Calculated properties

Q: What does r²SCAN on HSE06 geometries give for Rh on Zr's site in monoclinic ZrO2 (space group P21/c) (charge +2, spin 3/2, about C1 symmetry, nucleus: O with 3 Zr at 2.18 to 2.25 Å and 1 O at 2.49 Å, 2.87 Å from the atom with the most spin) (remark: a lower, rearranged state exists; in a test radical the isotropic part was over 25% off the all-electron value)?
A: The isotropic hyperfine interaction with the oxygen-17 nucleus is -28.8 MHz and the anisotropic part b of the ¹⁷O hyperfine interaction (A∥ = a_iso + 2b) is -35.6 MHz.

Task: estimate the DD-PBE0 on HSE06 geometries result for N on O's site next to Nb on Hf's site in monoclinic HfO2 (space group P21/c) (charge +1, spin 1/2, on the O site with 3 Hf at a mean 2.08 Å, about C1 symmetry, nucleus: O with 3 Hf at 2.04 to 2.13 Å, 2.79 Å from the atom with the most spin) (remark: this charge is never the stable one).
Answer: isotropic hyperfine interaction with the oxygen-17 nucleus -6.06 MHz, anisotropic part b of the ¹⁷O hyperfine interaction (A∥ = a_iso + 2b) -4.21 MHz and net unpaired spin inside the atomic Voronoi polyhedron 0.024 electrons

Q: What does r²SCAN on HSE06 geometries give for La on Al's site next to Y on Al's site in alpha-Al2O3 (space group R-3c) (charge -1, spin 1/2, about C1 symmetry, nucleus: O with 3 Al at 1.80 to 2.00 Å and 1 La at 2.43 Å, 3.09 Å from the atom with the most spin) (remark: in a test radical the isotropic part was over 25% off the all-electron value)?
A: The isotropic hyperfine interaction with the oxygen-17 nucleus is -57.8 MHz and the anisotropic part b of the ¹⁷O hyperfine interaction (A∥ = a_iso + 2b) is -3.63 MHz.

Q: What does DD-PBE0 on HSE06 geometries give for N on O's site next to N on O's site in hexagonal La2O3 (space group P-3m1) (charge +3, spin 1/2, on the O site with 4 La at a mean 2.39 Å and the O site with 4 La at a mean 2.39 Å, about Ci symmetry, nucleus: O with 4 La at 2.37 to 2.45 Å, 2.86 Å from the atom with the most spin, mean of 2 alike)?
A: The isotropic hyperfine interaction with the oxygen-17 nucleus is -2.96 MHz, the anisotropic part b of the ¹⁷O hyperfine interaction (A∥ = a_iso + 2b) is -1.85 MHz, the electric quadrupole interaction constant eQV_zz/h of O-17 is -0.53 MHz and the net unpaired spin inside the atomic Voronoi polyhedron is 0.012 electrons.

Task: estimate the HSE06 result for Hf on Y's site next to N on O's site in cubic Y2O3 (space group Ia-3) (charge +1, spin 1/2, on the Y site with 6 O at a mean 2.28 Å, about C1 symmetry, nucleus: O with 4 Y at 2.21 to 2.34 Å, 4.66 Å from the atom with the most spin).
Answer: isotropic hyperfine interaction with the oxygen-17 nucleus -4.96 MHz, anisotropic part b of the ¹⁷O hyperfine interaction (A∥ = a_iso + 2b) -2.16 MHz, electric quadrupole interaction constant eQV_zz/h of O-17 -0.82 MHz, asymmetry of the EFG tensor 0.65, net unpaired spin inside the atomic Voronoi polyhedron 0.012 electrons and s-orbital spin population in the atom's PAW sphere 0.001 electrons

Q: What does r²SCAN on HSE06 geometries give for Ta_Hf in ordered Hf0.5Zr0.5O2 (space group No. 7) (polar orthorhombic phase, Hf and Zr in alternate (001) planes, charge -2, spin 1/2, about C1 symmetry, nucleus: O with 1 Hf at 2.06 Å, 2 Zr at 2.07 to 2.51 Å and 1 Ta at 2.10 Å, 2.1 Å from the atom with the most spin) (remark: this charge is never the stable one; in a test radical the isotropic part was over 25% off the all-electron value)?
A: The isotropic hyperfine interaction with the oxygen-17 nucleus is -4.58 MHz and the anisotropic part b of the ¹⁷O hyperfine interaction (A∥ = a_iso + 2b) is -4.35 MHz.

Q: What does DD-PBE0 on HSE06 geometries give for P on Si's site next to P on Si's site in ZrSiO4 (space group I41/amd) (charge +1, spin 1/2, about Cs symmetry, nucleus: O with 1 Si at 1.61 Å and 2 Zr at 2.18 to 2.21 Å, 2.18 Å from the atom with the most spin) (remark: this charge is never the stable one)?
A: The isotropic hyperfine interaction with the oxygen-17 nucleus is 6.16 MHz, the anisotropic part b of the ¹⁷O hyperfine interaction (A∥ = a_iso + 2b) is -2.11 MHz and the net unpaired spin inside the atomic Voronoi polyhedron is 0.041 electrons.

Q: What does r²SCAN on HSE06 geometries give for Co_Hf in HfSiO4 (space group No. 141) (charge -1, spin 2, about C2v symmetry, nucleus: O with 1 Si at 1.63 Å, 1 Co at 2.03 Å and 1 Hf at 2.23 Å, 2.03 Å from the atom with the most spin, mean of 2 alike) (remark: in a test radical the isotropic part was over 25% off the all-electron value)?
A: The isotropic hyperfine interaction with the oxygen-17 nucleus is -18.1 MHz and the anisotropic part b of the ¹⁷O hyperfine interaction (A∥ = a_iso + 2b) is -2.56 MHz.

Q: What does PBEsol on HSE06 geometries give for Cl on O's site next to Mg on Ga's site in β-Ga2O3 (space group C2/m) (charge +1, spin 1/2, on the O site with 3 Ga at a mean 1.91 Å and the Ga site with 6 O at a mean 2.00 Å, about C1 symmetry, nucleus: O with 2 Ga at 1.92 to 2.09 Å and 1 Mg at 2.17 Å, with the most spin)?
A: The isotropic hyperfine interaction with the oxygen-17 nucleus is -21.8 MHz, the anisotropic part b of the ¹⁷O hyperfine interaction (A∥ = a_iso + 2b) is -77.5 MHz, the electric quadrupole interaction constant eQV_zz/h of O-17 is -6.27 MHz and the net unpaired spin inside the atomic Voronoi polyhedron is 0.532 electrons.

Task: estimate the DD-PBE0 on HSE06 geometries result for Cu on Zn's site next to Na on Zn's site in wurtzite ZnO (space group P63mc) (charge 0, spin 1, about Cs symmetry, nucleus: O with 1 Cu at 1.89 Å and 3 Zn at 2.02 to 2.04 Å, 1.89 Å from the atom with the most spin, mean of 2 alike).
Answer: isotropic hyperfine interaction with the oxygen-17 nucleus -23.8 MHz, anisotropic part b of the ¹⁷O hyperfine interaction (A∥ = a_iso + 2b) -18.9 MHz, electric quadrupole interaction constant eQV_zz/h of O-17 -4.59 MHz and net unpaired spin inside the atomic Voronoi polyhedron 0.245 electrons

Task: estimate the PBEsol on HSE06 geometries result for B on Mg's site next to Li on Mg's site in MgO (space group Fm-3m) (charge -1, spin 1/2, about Cs symmetry, nucleus: O with 1 B at 1.51 Å, 4 Mg at 2.07 to 2.33 Å and 1 Li at 2.13 Å, 1.51 Å from the atom with the most spin, mean of 2 alike).
Answer: isotropic hyperfine interaction with the oxygen-17 nucleus -68.2 MHz, anisotropic part b of the ¹⁷O hyperfine interaction (A∥ = a_iso + 2b) -5.49 MHz, electric quadrupole interaction constant eQV_zz/h of O-17 -4.49 MHz and net unpaired spin inside the atomic Voronoi polyhedron 0.042 electrons

Q: What does r²SCAN on HSE06 geometries give for Ag on Ti's site in rutile TiO2 (space group P42/mnm) (charge -2, spin 1/2, about C2h symmetry, nucleus: O with 2 Ti at 1.85 Å and 1 Ag at 2.12 Å, 2.12 Å from the atom with the most spin, mean of 2 alike) (remark: in a test radical the isotropic part was over 25% off the all-electron value)?
A: The isotropic hyperfine interaction with the oxygen-17 nucleus is -35.8 MHz and the anisotropic part b of the ¹⁷O hyperfine interaction (A∥ = a_iso + 2b) is -6.88 MHz.